Simulation summary

AlGa5Te6 (Cm, No. 8); r²SCAN+D3(BJ); density 5.163 g/cm³; mean distance to the nearest neighbour 2.545 Å; lattice constant a 7.077 Å; lattice constant b 12.26 Å; lattice constant c 8.784 Å; β of the conventional cell 105.6 °
C4Ge5Si (Cm, No. 8); r²SCAN; density 5.504 g/cm³; mean distance to the nearest neighbour 2.004 Å; lattice constant a 17.72 Å; lattice constant b 3.283 Å; lattice constant c 4.725 Å; β of the conventional cell 105.3 °
Al3Cu3NbNi3Ti2 (Imm2, No. 44); r²SCAN; density 6.723 g/cm³; mean distance to the nearest neighbour 2.541 Å; lattice constant a 4.190 Å; lattice constant b 12.58 Å; lattice constant c 5.963 Å; mean distance from Ti to its 8 nearest neighbours 2.557 Å
Cr3Fe2Ir4 (Immm, No. 71); r²SCAN (remark: not the ground state; doubtful: two programs disagree under PBEsol); density 14.25 g/cm³; mean distance to the nearest neighbour 2.609 Å; mean distance from Fe to its 12 nearest neighbours 2.686 Å
BiCu4Sb3Sr4 (Imm2, No. 44); r²SCAN; density 6.158 g/cm³; mean distance to the nearest neighbour 2.874 Å; lattice constant a 4.538 Å; lattice constant b 17.82 Å; lattice constant c 7.864 Å; mean distance from Bi to its 3 nearest neighbours 2.664 Å
CoHf3NbSb2Ti2 (Amm2, No. 38); r²SCAN; density 9.950 g/cm³; mean distance to the nearest neighbour 2.720 Å; lattice constant a 3.445 Å; lattice constant b 13.13 Å; lattice constant c 7.578 Å; mean distance from Ti to its 13 nearest neighbours 3.114 Å
HgMg2Sn3Te8Zn2 (C2, No. 5); GGA-PBEsol; density 5.069 g/cm³; mean distance to the nearest neighbour 2.754 Å; lattice constant a 9.204 Å; lattice constant b 13.61 Å; lattice constant c 9.192 Å; β of the conventional cell 90.01 °
Bi3Ga2Mg3 (Fmmm, No. 69); r²SCAN; density 7.027 g/cm³; mean distance to the nearest neighbour 3.132 Å; lattice constant a 8.569 Å; lattice constant b 9.137 Å; lattice constant c 10.13 Å; mean distance from Bi to its 12 nearest neighbours 3.287 Å